Relaxed structures from a DFT study of these cases:
- a regular As-As bond with added O near the interface of Al2O3 on As-terminated In0.5Ga0.5As(001)
- a regular As-As bond near the interface of Al2O3 on As-terminated In0.5Ga0.5As(001)

They can include metastable forms and reference structures, such as a clean host or a free molecule. Learned potentials proposed many of the starting structures, and made any amorphous part.

A periodic cell (Al58As56Ga24H4In24O82, charge -2), relaxed in r2SCAN:
248
Lattice="11.849 0 0 0 11.7451 0 -0.5169 -0.4714 31.2563" pbc="T T T"
As 7.972 2.164 0.106
As 0.964 0.766 0.249
As 4.191 4.743 0.154
As 10.664 4.831 0.323
As 0.677 6.508 0.307
As 8.137 7.779 0.255
H 5.284 5.783 0.353
As 9.653 9.722 0.617
As 3.521 9.405 0.67
In -0.023 2.799 1.554
In 5.779 2.969 1.604
In 5.836 8.744 1.582
Ga 2.689 11.508 1.631
Ga 8.569 0.043 1.679
Ga 2.619 5.755 1.792
Ga 9.067 5.927 1.827
In 11.775 8.568 1.802
As 4.179 1.333 2.993
As 10.115 1.401 3.088
As 7.434 4.416 3.087
As 4.21 7.179 3.152
As 7.327 10.201 3.198
As 1.475 4.151 3.26
As 1.417 10.121 3.281
As 10.201 7.292 3.469
Ga 2.904 2.741 4.645
Ga 8.73 2.831 4.571
In 11.619 11.609 4.649
In 5.711 11.673 4.632
In 5.758 5.712 4.668
Ga 2.849 8.637 4.655
In -0.079 5.651 4.76
Ga 8.721 8.74 4.75
As 1.486 1.278 6.095
As 7.384 1.349 6.084
As 10.091 4.211 6.146
As 7.363 7.197 6.144
As 4.181 10.141 6.125
As 4.237 4.182 6.159
As 1.517 7.173 6.164
As 10.106 10.154 6.205
In -0.103 2.749 7.589
Ga 2.865 5.681 7.598
Ga 8.748 5.713 7.617
In -0.114 8.63 7.64
In 5.784 8.677 7.615
Ga 2.82 11.569 7.629
Ga 8.731 11.624 7.604
In 5.829 2.747 7.666
As 4.219 1.264 9.12
As 10.141 1.285 9.056
As 1.487 4.234 9.056
As 7.413 4.242 9.121
As 4.234 7.133 9.052
As 10.129 7.151 9.11
As 1.493 10.084 9.123
As 7.396 10.134 9.072
Ga 8.811 2.741 10.549
Ga 2.861 2.792 10.547
In -0.118 5.647 10.591
In 5.79 5.7 10.607
Ga 2.89 8.562 10.554
Ga 8.733 8.641 10.562
In 5.832 11.546 10.628
In -0.142 11.557 10.572
As 1.471 1.338 11.966
As 7.458 1.306 12.046
As 1.56 7.065 12.023
As 4.303 9.956 12.034
As 10.098 10.092 12.031
As 10.151 4.147 12.059
As 4.229 4.204 12.092
As 7.388 7.162 12.06
Ga 2.897 -0.196 13.267
In -0.11 8.54 13.371
Ga 8.713 5.603 13.484
Ga 8.779 -0.162 13.573
In -0.081 2.72 13.602
In 5.939 2.819 13.572
Ga 2.88 5.637 13.648
In 5.846 8.53 13.723
As 1.446 10.181 14.637
As 4.311 1.145 14.744
As 10.21 6.998 14.795
As 10.179 1.271 15.114
As 7.334 4.375 15.136
As 7.517 10.077 15.081
As 1.524 4.117 15.155
As 4.192 7.068 15.235
Ga 2.763 8.861 16.204
Ga 2.97 2.392 16.351
Ga 9.1 8.541 16.351
In -0.083 11.33 16.432
Ga 8.784 2.885 16.48
In -0.233 5.593 16.531
In 5.683 11.432 16.462
In 5.715 5.746 17.146
As 0.83 7.847 17.456
H 8.447 0.278 17.751
As 2.082 0.475 17.779
As 7.35 1.317 17.773
As 7.645 7.348 17.818
As 4.458 3.439 17.936
As 10.83 9.415 17.925
As 3.743 10.345 17.913
As 10.002 4.347 18.142
H 1.3 7.664 18.884
O 5.558 6.304 19.337
Al 2.813 4.013 19.501
O 9.48 11.365 19.728
Al -0.278 3.614 19.823
O 1.198 4.673 19.781
Al 8.817 6.193 19.787
O -0.035 1.804 19.91
Al 6.368 7.86 19.926
Al 1.582 0.996 20.129
O 10.097 7.291 20.119
O 6.624 9.657 20.071
Al 7.434 1.682 20.229
O 4.449 0.452 20.274
Al 10.339 0.901 20.46
O 9.127 2.211 20.491
Al 8.177 10.526 20.486
Al 4.449 2.104 20.589
O 2.598 2.495 20.649
O 6.098 2.782 20.654
O 3.507 5.122 20.727
Al 5.497 10.92 20.721
Al 5.046 5.954 20.944
O 7.597 7.08 20.949
O 7.075 0.114 21.023
Al 1.866 5.834 21.141
O 8.695 4.89 21.24
O 1.247 -0.178 21.328
O 5.044 7.697 21.3
O 2.39 7.501 21.51
O 11.091 3.765 21.561
Al 9.977 8.136 21.586
O 0.21 6.382 21.817
O 9.054 9.717 21.801
Al 9.259 3.35 21.883
O -0.306 8.979 21.989
O 4.55 10.198 22.081
O 10.52 0.607 22.232
O 6.114 5.187 22.221
Al 3.76 8.517 22.172
O 4.341 2.707 22.408
Al 6.12 3.398 22.377
Al 7.871 6.01 22.37
Al 0.68 10.417 22.439
O 7.733 2.558 22.558
O 1.782 4.69 22.567
Al 0.936 7.832 22.553
Al 2.611 3.157 22.674
Al 0.01 4.906 22.688
O 9.274 7.112 22.93
O 2 9.392 23.061
Al 9.718 10.66 23.165
Al 11.323 1.798 23.295
O 1.187 2.29 23.306
O 10.025 2.978 23.593
Al 4.739 11.085 23.618
O 5.871 0.826 23.738
O 3.905 7.784 23.843
O 8.467 -0.076 23.928
Al 7.521 1.416 23.878
O 11.395 10.721 23.87
O 3.514 0.606 24.149
O 8.279 4.928 24.079
O 6.022 3.34 24.225
O 1.019 7.457 24.3
Al 4.62 2.072 24.363
O 11.345 5.162 24.381
O 6.947 6.95 24.426
O 6.062 10.052 24.361
Al 8.73 7.554 24.55
O 8.982 9.316 24.47
O 3.125 3.329 24.57
Al 2.486 8.636 24.689
Al 9.795 4.32 24.774
Al 5.24 7.255 24.835
Al 6.629 4.941 24.857
O 3.705 10.049 24.91
Al 7.688 10.378 24.901
O -0.188 1.461 25.055
Al 1.461 2.417 25.184
O 4.933 5.553 25.236
Al -0.18 -0.257 25.414
Al 0.63 6.129 25.447
O 7.936 1.74 25.639
Al 2.987 -0.217 25.691
Al 3.465 4.671 25.743
O 9.573 6.968 25.941
O 2.328 5.954 25.988
Al 5.28 9.928 25.996
O 1.321 10.783 25.961
O 4.938 2.077 26.192
O 0.95 3.705 26.239
O 2.403 1.359 26.298
O 9.789 3.537 26.354
O 5.238 8.184 26.354
O 2.195 8.491 26.437
O 10.259 0.027 26.474
Al 9.575 1.724 26.452
Al 6.59 2.526 26.517
O 6.847 4.298 26.537
O 7.103 10.276 26.558
O 4.403 11.206 26.892
O 0.188 6.715 27.152
Al 10.348 7.703 27.317
O 11.124 9.312 27.319
O 3.473 3.902 27.398
Al 1.107 9.612 27.417
Al 3.536 2.095 27.469
Al 2.141 7.023 27.537
Al 1.108 3.676 27.972
Al 10.619 10.906 28.006
Al 5.176 7.699 28.066
O 6.923 2.124 28.207
Al 9.669 3.767 28.188
Al 6.752 4.948 28.167
O 8.496 8.495 28.245
Al 7.714 10.061 28.204
O 9.411 1.968 28.251
O 3.83 6.586 28.265
O 6.587 6.683 28.406
O 0.46 11.201 28.401
O 1.857 2.181 28.643
O 11.327 4.189 28.581
Al 4.758 11.299 28.641
O 8.427 4.949 28.687
O 1.723 5.306 28.679
O 9.043 11.156 28.729
O 1.757 8.508 28.753
O 4.704 9.232 28.822
O 4.48 1.416 28.856
Al 3.63 4.917 28.918
O 10.226 6.822 28.882
O 6.562 11.236 28.943
Al 8.003 0.9 29.048
Al -0.082 5.886 29.016
O 5.446 4.178 29.075
Al 8.389 6.897 29.097
O 2.989 11.113 29.215
Al 1.566 0.529 29.365
Al 5.747 2.446 29.531
Al 3.067 9.352 29.627
H 9.539 9.442 30.435

A periodic cell (Al58As56Ga24H4In24O82, charge -1, net moment 1 μB), relaxed in r2SCAN:
248
Lattice="11.849 0 0 0 11.7451 0 -0.5169 -0.4714 31.2563" pbc="T T T"
As 7.956 2.137 0.161
As 4.175 4.739 0.188
As 0.945 0.749 0.254
As 8.144 7.765 0.272
As 10.682 4.86 0.388
H 5.277 5.774 0.36
As 0.701 6.528 0.459
As 9.642 9.725 0.628
As 3.507 9.391 0.667
In -0.011 2.791 1.565
In 5.774 2.969 1.647
In 5.836 8.748 1.569
Ga 2.689 11.506 1.623
Ga 8.563 0.043 1.711
Ga 2.659 5.747 1.88
Ga 9.051 5.953 1.862
In 11.744 8.629 1.869
As 4.169 1.333 3.003
As 10.12 1.411 3.099
As 7.435 4.43 3.106
As 4.232 7.206 3.179
As 7.316 10.201 3.205
As 1.474 4.14 3.29
As 1.435 10.151 3.307
As 10.197 7.302 3.504
In 5.714 -0.058 4.638
Ga 8.738 2.846 4.58
Ga 2.91 2.743 4.668
In 5.774 5.735 4.689
Ga 2.86 8.66 4.674
In 11.629 11.639 4.665
In -0.07 5.663 4.779
Ga 8.717 8.761 4.765
As 1.49 1.3 6.116
As 7.388 1.369 6.083
As 4.187 10.168 6.138
As 4.245 4.205 6.159
As 10.092 4.231 6.157
As 1.525 7.195 6.168
As 7.366 7.225 6.16
As 10.108 10.18 6.204
Ga 8.738 -0.093 7.602
In -0.096 2.78 7.598
Ga 2.879 5.71 7.593
Ga 8.749 5.74 7.619
In -0.108 8.661 7.63
In 5.797 8.715 7.624
Ga 2.827 11.598 7.637
In 5.841 2.779 7.66
As 1.504 4.27 9.048
As 4.244 7.168 9.046
As 4.226 1.308 9.112
As 10.145 1.314 9.053
As 7.417 4.27 9.124
As 10.126 7.192 9.094
As 1.489 10.12 9.117
As 7.4 10.181 9.081
Ga 2.876 2.833 10.538
Ga 8.817 2.768 10.541
In -0.117 5.689 10.547
Ga 2.902 8.612 10.523
In -0.138 -0.148 10.569
In 5.841 -0.131 10.623
In 5.796 5.739 10.597
Ga 8.742 8.683 10.551
As 1.484 1.382 11.952
As 10.192 4.167 12.02
As 1.545 7.124 11.965
As 7.418 7.186 12.039
As 4.295 10.029 12.006
As 10.097 10.14 12.03
As 7.462 1.365 12.065
As 4.242 4.24 12.091
Ga 2.912 -0.121 13.268
In -0.064 8.624 13.342
Ga 8.77 5.612 13.431
Ga 8.785 -0.113 13.575
In -0.071 2.745 13.59
In 5.985 2.918 13.609
Ga 2.818 5.67 13.555
In 5.87 8.607 13.63
As 1.422 10.296 14.644
As 4.33 1.227 14.743
As 10.265 7.034 14.717
As 4.068 7.231 15.026
As 10.191 1.311 15.124
As 1.512 4.177 15.135
As 7.49 10.124 15.066
As 7.409 4.512 15.154
Ga 9.069 8.543 16.233
Ga 2.727 8.959 16.183
Ga 3.008 2.518 16.338
Ga 8.796 2.936 16.442
In -0.244 5.643 16.508
In -0.085 11.395 16.487
In 5.647 11.469 16.458
In 5.208 6.194 17.131
As 7.72 6.901 17.405
As 0.821 7.888 17.434
H 8.447 0.309 17.727
As 7.356 1.36 17.739
As 2.123 0.572 17.776
As 4.593 3.627 17.827
As 10.766 9.397 17.877
As 3.725 10.37 17.94
As 10.056 4.343 18.186
O 4.761 7.612 18.604
H 1.295 7.736 18.863
Al 2.996 4.012 19.484
Al 8.561 5.982 19.68
Al 6.018 7.936 19.708
O 9.531 11.355 19.722
Al -0.161 3.63 19.817
O 1.366 4.657 19.773
O 0.019 1.818 19.943
O 6.684 9.58 19.999
Al 1.638 1.001 20.14
O 6.797 6.302 20.144
Al 7.455 1.658 20.182
O 9.399 7.394 20.215
O 4.472 0.431 20.318
Al 10.38 0.9 20.45
Al 8.225 10.49 20.439
O 9.142 2.193 20.497
Al 4.496 2.053 20.729
O 2.707 2.511 20.661
O 6.133 2.76 20.718
O 3.76 5.168 20.673
Al 5.53 10.876 20.674
O 7.095 0.066 20.943
Al 2.027 5.844 21.075
Al 5.335 5.906 21.089
O 1.252 -0.172 21.341
O 8.682 4.88 21.337
O 5.136 7.637 21.336
O 11.134 3.786 21.53
O 2.457 7.515 21.452
Al 9.897 8.169 21.625
O 0.266 6.363 21.69
O 9.035 9.757 21.84
Al 9.318 3.305 21.892
O -0.32 8.924 21.921
O 4.612 10.146 22.06
O 10.541 0.588 22.23
Al 3.818 8.477 22.162
Al 0.666 10.388 22.415
O 4.397 2.7 22.485
Al 6.185 3.314 22.469
O 1.913 4.75 22.525
O 6.22 5.126 22.461
Al 0.975 7.812 22.465
O 7.798 2.528 22.621
Al 0.115 4.905 22.625
Al 2.677 3.194 22.721
Al 7.972 5.777 22.671
O 9.101 7.144 22.931
O 1.998 9.371 23.025
Al 9.707 10.724 23.173
Al 11.395 1.767 23.274
O 1.213 2.38 23.267
O 10.1 2.94 23.587
Al 4.758 11.043 23.615
O 5.884 0.794 23.749
O 3.943 7.741 23.83
O 11.382 10.653 23.857
O 8.475 -0.051 23.986
Al 7.513 1.434 23.97
O 3.525 0.571 24.152
O 8.349 4.834 24.206
O 1.083 7.397 24.198
O 6.101 3.235 24.321
O 11.399 5.142 24.312
Al 4.63 2.014 24.429
O 6.08 10.027 24.375
O 6.96 6.856 24.498
O 8.969 9.324 24.501
O 3.153 3.297 24.598
Al 8.683 7.589 24.623
Al 2.499 8.601 24.659
Al 9.916 4.233 24.812
Al 5.234 7.181 24.871
O 3.715 10.011 24.888
Al 7.688 10.394 24.944
O -0.058 1.364 24.975
Al 6.651 4.869 24.96
Al 1.486 2.375 25.184
O 4.954 5.475 25.275
Al -0.168 -0.313 25.403
Al 0.707 6.099 25.361
Al 2.992 -0.261 25.697
O 7.903 1.684 25.742
Al 3.485 4.614 25.797
O 2.372 5.914 25.961
O 9.549 6.944 25.958
Al 5.28 9.882 26.005
O 1.33 10.739 25.955
O 0.941 3.666 26.224
O 2.414 1.319 26.305
O 4.91 2.053 26.252
O 9.837 3.455 26.39
O 5.239 8.137 26.365
O 2.203 8.453 26.405
O 10.29 0.037 26.48
Al 9.512 1.67 26.561
Al 6.557 2.481 26.608
O 6.853 4.244 26.625
O 7.085 10.253 26.588
O 4.398 11.16 26.894
O 0.23 6.713 26.975
Al 10.51 7.579 27.258
O 11.113 9.267 27.282
Al 1.104 9.572 27.397
Al 3.485 2.055 27.53
O 3.419 3.869 27.455
Al 2.095 6.981 27.519
Al 1.096 3.668 27.963
Al 10.594 10.843 27.998
Al 5.165 7.656 28.086
Al 9.668 3.736 28.235
O 9.367 1.955 28.33
O 6.885 2.087 28.289
Al 6.747 4.909 28.252
O 3.803 6.551 28.268
Al 7.67 10.04 28.251
O 6.568 6.637 28.442
O 8.41 8.49 28.36
O 0.432 11.147 28.398
O 1.821 2.145 28.636
O 11.325 4.132 28.637
O 8.442 4.934 28.726
O 1.66 5.314 28.701
O 1.73 8.464 28.727
O 9.018 11.146 28.711
Al 4.729 11.255 28.655
O 4.68 9.197 28.822
O 4.442 1.372 28.899
O 10.294 6.788 28.861
Al 3.607 4.906 28.963
O 6.528 11.214 28.987
Al 7.966 0.862 29.119
O 5.415 4.14 29.12
Al 8.414 6.886 29.107
O 2.949 11.067 29.191
Al -0.115 5.762 29.297
Al 1.526 0.485 29.361
Al 5.696 2.406 29.601
Al 3.034 9.308 29.615
H 9.548 9.433 30.451

A periodic cell (Al58As56Ga24H4In24O82, charge +2), relaxed in r2SCAN:
248
Lattice="11.849 0 0 0 11.7451 0 -0.5169 -0.4714 31.2563" pbc="T T T"
As 0.921 0.676 0.246
As 4.132 4.681 0.21
As 7.975 2.058 0.273
As 8.138 7.711 0.266
As 10.63 4.771 0.398
H 5.235 5.703 0.442
As 0.647 6.441 0.494
As 9.621 9.669 0.65
As 3.499 9.347 0.665
In 5.839 8.706 1.537
In 11.794 2.703 1.576
In 5.724 2.892 1.665
Ga 2.642 11.444 1.658
Ga 8.535 11.711 1.748
Ga 2.598 5.656 1.894
Ga 9.008 5.881 1.863
In 11.702 8.555 1.882
As 4.121 1.262 3.014
As 10.083 1.341 3.123
As 7.381 4.368 3.099
As 4.16 7.166 3.138
As 7.274 10.127 3.225
As 1.414 4.055 3.3
As 1.385 10.079 3.316
As 10.145 7.227 3.509
Ga 8.682 2.784 4.576
In 5.657 11.607 4.637
Ga 2.856 2.665 4.667
In 5.72 5.685 4.655
Ga 2.804 8.584 4.675
In 11.58 11.567 4.672
In 11.721 5.585 4.773
Ga 8.668 8.684 4.763
As 1.441 1.222 6.113
As 7.329 1.299 6.069
As 4.184 4.157 6.128
As 7.307 7.143 6.145
As 4.126 10.093 6.135
As 10.027 4.165 6.154
As 1.462 7.118 6.161
As 10.05 10.109 6.198
In 5.776 2.716 7.622
In 11.693 2.702 7.567
Ga 2.814 5.63 7.574
Ga 8.683 5.665 7.61
In 5.733 8.625 7.592
In 11.674 8.584 7.606
Ga 2.764 11.517 7.626
Ga 8.675 11.583 7.576
As 10.083 1.243 9.027
As 1.431 4.189 9.027
As 4.173 7.091 9.021
As 7.337 10.093 9.037
As 4.154 1.25 9.081
As 7.342 4.194 9.105
As 10.058 7.125 9.082
As 1.416 10.041 9.1
Ga 2.788 2.746 10.51
Ga 8.749 2.688 10.492
In 11.654 5.602 10.507
Ga 2.821 8.521 10.482
Ga 8.677 8.626 10.513
In 5.761 11.512 10.544
In 11.649 11.527 10.537
In 5.715 5.655 10.56
As 1.469 7.033 11.934
As 4.192 9.964 11.947
As 7.402 1.234 11.98
As 1.397 1.308 11.95
As 10.1 4.094 11.988
As 7.315 7.146 11.99
As 10.027 10.082 12.013
As 4.138 4.175 12.054
Ga 2.811 11.515 13.242
Ga 8.683 5.591 13.319
In -0.138 8.539 13.279
In 5.824 2.695 13.431
Ga 8.728 -0.168 13.548
Ga 2.728 5.6 13.536
In -0.159 2.691 13.56
In 5.763 8.572 13.56
As 1.344 10.168 14.635
As 4.25 1.078 14.716
As 10.179 6.947 14.666
As 7.351 4.238 14.91
As 4.022 7.159 15.007
As 7.388 10.076 15.028
As 10.117 1.274 15.139
As 1.427 4.09 15.13
Ga 9.076 8.547 16.109
Ga 2.692 8.905 16.208
Ga 2.912 2.377 16.274
In 5.494 5.45 16.386
Ga 8.671 2.847 16.472
In 11.562 5.633 16.469
In -0.157 11.327 16.456
In 5.611 11.41 16.498
As 7.375 7.123 17.17
As 0.737 7.864 17.444
As 2.032 0.469 17.747
As 4.534 3.43 17.73
H 8.424 0.301 17.82
As 7.299 1.319 17.826
As 10.65 9.347 17.86
As 3.669 10.34 17.953
As 9.928 4.508 18.243
O 6.559 8.245 18.237
H 1.137 7.66 18.891
Al 2.993 4.023 19.394
O 1.386 4.721 19.729
O 9.656 -0.22 19.751
O 6.814 6.044 19.828
O 0.025 1.993 19.888
Al -0.174 3.789 19.858
Al 6.834 7.998 19.949
Al 8.572 5.823 19.951
Al 1.595 1.08 20.074
Al 7.465 1.832 20.258
O 6.894 9.757 20.266
O 4.59 0.428 20.352
O 2.76 2.497 20.422
O 8.73 7.594 20.398
Al 10.424 1.1 20.5
O 9.154 2.39 20.526
O 3.798 5.236 20.503
Al 8.353 10.748 20.541
O 6.071 2.875 20.713
Al 4.471 2.047 20.767
Al 5.698 10.971 20.831
Al 5.423 5.867 20.888
Al 2.106 5.9 21.023
O 7.207 0.274 21.072
O 5.381 7.637 21.099
O 1.171 -0.07 21.286
O 2.607 7.571 21.412
O 11.153 3.903 21.586
O 8.714 5.036 21.574
O 0.362 6.44 21.6
Al 9.838 8.302 21.663
O -0.304 8.951 21.84
O 9.133 9.927 21.895
Al 9.328 3.404 22.011
Al 4.076 8.424 22.052
O 4.715 10.132 22.092
O 10.537 0.808 22.279
O 6.205 5.221 22.395
Al 1.065 7.901 22.398
Al 0.662 10.454 22.374
O 4.337 2.767 22.471
Al 6.139 3.42 22.464
O 1.983 4.841 22.5
O 7.772 2.644 22.632
Al 0.171 5.044 22.638
Al 2.721 3.346 22.941
Al 7.904 5.969 22.918
O 9.287 7.216 22.988
O 1.958 9.446 23.026
Al 9.739 10.889 23.24
Al 11.407 1.92 23.358
O 1.242 2.512 23.372
Al 4.774 11.05 23.65
O 5.876 0.829 23.722
O 10.087 3.074 23.675
O 4.084 7.777 23.742
O 11.419 10.769 23.822
O 8.478 0.084 24.012
Al 7.474 1.54 23.993
O 1.21 7.369 24.107
O 3.531 0.584 24.179
O 7.085 7.143 24.215
O 6.076 3.226 24.304
O 11.445 5.219 24.331
O 8.29 4.917 24.383
O 6.135 10.108 24.417
Al 4.646 1.993 24.491
O 9.06 9.499 24.541
Al 8.809 7.774 24.626
Al 2.573 8.624 24.59
O 3.246 3.365 24.695
Al 5.394 7.247 24.793
Al 9.94 4.364 24.916
O 3.761 10.021 24.889
O -0.058 1.432 25.032
Al 7.73 10.518 24.996
Al 6.671 4.671 25.131
Al 1.489 2.409 25.284
O 5.121 5.546 25.302
Al 0.798 6.155 25.34
Al -0.143 -0.264 25.412
Al 3.014 -0.257 25.723
O 7.892 1.713 25.799
Al 3.619 4.686 25.876
O 1.35 10.771 25.948
O 2.454 5.935 25.955
O 9.58 7.005 25.951
Al 5.332 9.901 26.034
O 2.45 1.337 26.338
O 4.954 1.999 26.297
O 0.962 3.703 26.297
O 5.339 8.141 26.332
O 2.233 8.468 26.346
O 10.305 0.059 26.493
O 9.849 3.501 26.453
Al 9.531 1.703 26.593
O 7.129 10.301 26.631
Al 6.57 2.353 26.798
O 6.815 4.117 26.771
O 0.286 6.745 26.939
O 4.413 11.149 26.924
Al 10.566 7.591 27.264
O 11.146 9.283 27.282
Al 1.136 9.581 27.365
O 3.524 3.886 27.49
Al 2.143 7.008 27.5
Al 3.508 2.067 27.583
Al 1.104 3.675 28.029
Al 10.634 10.858 28.01
Al 5.216 7.644 28.058
Al 9.697 3.731 28.313
O 3.844 6.548 28.254
Al 7.709 10.037 28.29
O 9.387 1.953 28.367
Al 6.762 4.873 28.366
O 6.599 6.609 28.432
O 8.429 8.48 28.37
O 0.481 11.16 28.386
O 6.912 2.045 28.461
O 1.865 2.156 28.675
O 11.352 4.132 28.708
O 1.691 5.325 28.721
O 1.773 8.467 28.688
Al 4.763 11.242 28.69
O 8.47 4.936 28.77
O 4.713 9.175 28.808
O 9.066 11.132 28.757
O 4.466 1.362 28.938
O 10.34 6.784 28.852
Al 3.626 4.921 29.008
O 6.559 11.188 29.046
Al 8.446 6.874 29.102
Al 8.017 0.824 29.227
O 5.44 4.126 29.247
O 2.991 11.052 29.241
Al -0.077 5.77 29.333
Al 1.565 0.472 29.385
Al 3.07 9.281 29.604
Al 5.681 2.384 29.733
H 9.524 9.403 30.476

A periodic cell (Al58As56Ga24H4In24O82), relaxed in r2SCAN:
248
Lattice="11.849 0 0 0 11.7451 0 -0.5169 -0.4714 31.2563" pbc="T T T"
As 0.942 0.748 0.243
As 7.958 2.101 0.21
As 4.167 4.737 0.209
As 8.137 7.76 0.27
As 10.683 4.868 0.405
H 5.273 5.768 0.38
As 0.704 6.534 0.488
As 9.629 9.72 0.638
As 3.502 9.386 0.661
In -0.015 2.787 1.566
In 5.827 8.748 1.569
Ga 2.68 11.502 1.616
Ga 8.553 0.032 1.739
In 5.759 2.972 1.678
Ga 2.655 5.749 1.903
Ga 9.041 5.963 1.867
In 11.729 8.639 1.882
As 4.144 1.336 3.011
As 10.114 1.415 3.108
As 7.427 4.443 3.114
As 4.221 7.22 3.192
As 7.293 10.201 3.217
As 1.455 4.143 3.299
As 1.425 10.163 3.31
As 10.18 7.311 3.514
In 5.693 -0.048 4.642
Ga 8.727 2.857 4.582
Ga 2.89 2.752 4.675
In 5.765 5.753 4.695
Ga 2.843 8.674 4.68
In 11.62 11.651 4.673
In 11.761 5.671 4.781
Ga 8.699 8.773 4.768
As 1.464 1.321 6.13
As 7.364 1.386 6.082
As 4.159 10.192 6.148
As 4.228 4.223 6.154
As 10.065 4.254 6.164
As 1.5 7.213 6.169
As 7.339 7.257 6.173
As 10.081 10.2 6.205
Ga 8.708 -0.072 7.597
In 11.721 2.803 7.602
Ga 2.867 5.733 7.578
Ga 8.717 5.766 7.617
In 11.711 8.681 7.622
In 5.775 8.759 7.634
Ga 2.798 11.623 7.645
In 5.813 2.795 7.653
As 1.49 4.296 9.033
As 4.222 7.199 9.038
As 4.2 1.339 9.123
As 10.1 1.338 9.054
As 7.38 4.292 9.12
As 10.078 7.231 9.092
As 1.448 10.148 9.113
As 7.355 10.244 9.107
Ga 8.763 2.785 10.532
Ga 2.841 2.86 10.532
In -0.138 5.726 10.493
Ga 2.874 8.648 10.495
Ga 8.697 8.731 10.547
In 11.67 -0.118 10.561
In 5.77 5.771 10.584
In 5.812 -0.054 10.673
As 1.448 1.411 11.944
As 1.488 7.176 11.918
As 10.205 4.157 11.955
As 7.377 7.225 12.039
As 4.252 10.062 11.997
As 10.025 10.206 12.033
As 4.174 4.32 12.093
As 7.402 1.481 12.159
Ga 2.881 -0.08 13.257
Ga 8.89 5.705 13.284
In -0.076 8.722 13.282
Ga 2.705 5.722 13.528
Ga 8.706 -0.084 13.615
In -0.114 2.746 13.587
In 5.785 8.623 13.631
In 5.864 3.054 13.682
As 10.339 7.056 14.637
As 1.349 10.38 14.638
As 4.288 1.26 14.765
As 3.917 7.288 14.99
As 10.16 1.317 15.145
As 1.452 4.182 15.127
As 7.692 4.562 15.126
As 7.407 10.109 15.077
Ga 8.895 8.348 16.103
Ga 2.618 9.018 16.16
Ga 2.915 2.513 16.343
In -0.269 5.659 16.502
In -0.215 11.339 16.513
In 5.581 11.47 16.471
Ga 8.863 2.908 16.557
As 7.577 6.32 16.852
In 5.005 6.231 17.087
As 0.708 7.923 17.439
H 8.393 0.302 17.733
As 2.024 0.547 17.764
As 7.316 1.369 17.759
As 4.545 3.651 17.758
As 10.54 9.303 17.803
As 3.647 10.37 17.933
As 10.049 4.41 18.264
O 4.939 7.796 18.444
H 1.151 7.788 18.881
Al 3.002 3.981 19.467
Al 6.048 7.972 19.706
O 9.567 11.413 19.721
O 1.383 4.65 19.782
Al 8.594 5.879 19.837
Al -0.151 3.66 19.859
O 0.02 1.858 19.966
O 6.811 6.299 19.975
O 6.75 9.591 19.996
Al 1.623 1.01 20.125
Al 7.464 1.67 20.203
O 9.338 7.394 20.195
O 4.532 0.398 20.306
Al 8.288 10.511 20.434
Al 10.384 0.956 20.476
O 9.138 2.248 20.518
O 2.734 2.479 20.592
O 3.786 5.163 20.625
O 6.114 2.755 20.716
Al 5.602 10.874 20.708
Al 4.49 2.008 20.758
O 7.15 0.071 20.97
Al 5.381 5.874 21.008
Al 2.061 5.83 21.065
O 1.265 -0.157 21.338
O 5.162 7.609 21.263
O 2.498 7.502 21.427
O 8.652 4.931 21.457
O 11.125 3.816 21.566
Al 9.942 8.158 21.595
O 0.296 6.363 21.673
O 9.096 9.759 21.822
Al 9.31 3.333 21.945
O -0.269 8.919 21.882
Al 3.86 8.455 22.141
O 4.67 10.115 22.062
O 10.545 0.631 22.247
O 6.212 5.133 22.412
Al 1.018 7.81 22.444
Al 0.709 10.381 22.403
O 4.383 2.684 22.488
Al 6.173 3.327 22.458
O 1.941 4.759 22.53
O 7.789 2.544 22.632
Al 0.134 4.929 22.642
Al 2.699 3.221 22.809
Al 7.926 5.861 22.826
O 9.226 7.136 22.94
O 2.045 9.357 23.009
Al 9.738 10.745 23.165
Al 11.401 1.789 23.305
O 1.225 2.403 23.307
O 10.094 2.955 23.625
Al 4.787 11.015 23.624
O 5.897 0.774 23.742
O 4.003 7.718 23.801
O 11.421 10.661 23.831
O 8.497 -0.027 23.973
Al 7.514 1.439 23.977
O 3.541 0.541 24.157
O 1.138 7.374 24.172
O 6.088 3.201 24.304
O 8.326 4.827 24.303
O 11.419 5.142 24.331
O 7.045 6.961 24.28
Al 4.646 1.973 24.448
O 6.125 10.023 24.381
O 9.037 9.381 24.491
O 3.197 3.298 24.632
Al 8.778 7.655 24.596
Al 2.553 8.572 24.647
Al 5.34 7.185 24.804
Al 9.934 4.242 24.86
O 3.757 9.982 24.887
O -0.049 1.354 24.995
Al 6.667 4.715 25.049
Al 7.729 10.419 24.95
Al 1.493 2.358 25.225
O 5.056 5.487 25.284
Al -0.148 -0.333 25.4
Al 0.752 6.094 25.352
Al 3.019 -0.291 25.705
O 7.905 1.654 25.766
Al 3.56 4.622 25.82
O 1.353 10.716 25.946
O 2.416 5.892 25.952
O 9.562 6.961 25.952
Al 5.328 9.858 26.01
O 2.441 1.295 26.313
O 4.937 1.999 26.266
O 0.95 3.647 26.254
O 5.326 8.101 26.331
O 9.85 3.434 26.422
O 2.241 8.431 26.394
O 10.305 0.01 26.482
Al 9.528 1.645 26.581
O 7.13 10.249 26.594
Al 6.571 2.372 26.705
O 6.845 4.137 26.698
O 4.432 11.129 26.895
O 0.262 6.705 26.951
Al 10.542 7.557 27.261
O 11.14 9.246 27.284
Al 1.131 9.549 27.389
Al 3.501 2.037 27.548
O 3.48 3.854 27.46
Al 2.119 6.959 27.518
Al 1.101 3.649 27.989
Al 10.622 10.82 28.004
Al 5.198 7.618 28.059
Al 9.687 3.699 28.273
Al 6.761 4.855 28.31
O 3.83 6.52 28.253
Al 7.699 10.01 28.261
O 9.384 1.919 28.351
O 6.904 2.026 28.373
O 6.59 6.589 28.436
O 8.426 8.456 28.359
O 0.462 11.128 28.39
O 1.853 2.132 28.642
O 11.341 4.101 28.675
O 1.675 5.294 28.707
O 1.753 8.435 28.716
O 9.049 11.111 28.732
Al 4.753 11.22 28.66
O 8.461 4.899 28.751
O 4.699 9.156 28.796
O 4.459 1.339 28.911
O 10.319 6.755 28.855
Al 3.624 4.885 28.981
O 6.551 11.168 29.01
Al 8.434 6.855 29.11
Al 7.997 0.811 29.18
O 5.431 4.096 29.178
O 2.971 11.035 29.183
Al -0.104 5.732 29.342
Al 1.552 0.461 29.363
Al 3.058 9.275 29.605
Al 5.695 2.36 29.667
H 9.538 9.438 30.464
